First-principles data

r2SCAN+rVV10 predicts that rutile TiO₂ codoped with 1 Bi_Ti and 1 Ta_Ti per 16 f.u. (space group P1, fully optimized lattice, most stable atomic arrangement found) (remark: not checked against measurements; the rutile cell can't hold a distortion that may lower it) has an ECoN(Bi) of 6, a maximum deviation of bismuth from its ideal crystallographic position of 0.01 Å, a mean bond distance around Ta of 1.984 Å, a minimum bond length around Ta of 1.945 Å, an ECoN(Ta) of 6 and a maximum deviation of tantalum from its ideal crystallographic position of 0.05 Å.